Simulation summary

Ti6CuTe2 in P-62m, #189 was studied in SG4, where its E_f equals -0.43 eV/atom.
Co9Al2Ga in Immm, #71 was studied in DFT (PBEsol), where its ΔH_mix relative to Co3Al (Fm-3m) and Co3Ga (Fm-3m) equals -1.226 meV atom⁻¹, its Poisson's ratio νH in the Hill approximation equals 0.345, its longitudinal sound speed in the polycrystalline material equals 6.046 km/s, its vt (polycrystal) equals 2.938 km/s and its ΘD (elastic) equals 441.9 K.
Ga4P2AsSb in P3m1, #156 was studied in PET-OMat-S (machine-learned potential), where its bulk modulus equals 59 GPa.
Within HSE06 hybrid DFT, W2Ta in Cmcm, #63 is found to have a lowest zone-center optical phonon frequency (negative if imaginary) of 125.1 cm⁻¹.